Computed values

Task: estimate the HSE06 on r2SCAN geometries result for an O atom (bonded to 3 In at 2.04 to 2.16 Å) in amorphous In-Ga-Zn oxide (In:Ga:Zn = 10:1:1) (defect-free, quenched sample 3) (remark: such values missed their lab check; a learned potential made the glass).
Answer: ¹⁷O quadrupole coupling constant (C_Q) 4.85 MHz